Calculated properties

With r²SCAN, we obtain for α-cristobalite GeO2 (space group P41212) a percent change of axes for 1 percent of volume (a) of 0.34 and a percent change of axes for 1 percent of volume (c) of 0.32.

With r²SCAN, we obtain for Ca3Ga2P4 (space group C2/c) a percent change of axes for 1 percent of volume (a) of 0.31, a percent change of axes for 1 percent of volume (b) of 0.26 and a percent change of axes for 1 percent of volume (c) of 0.44.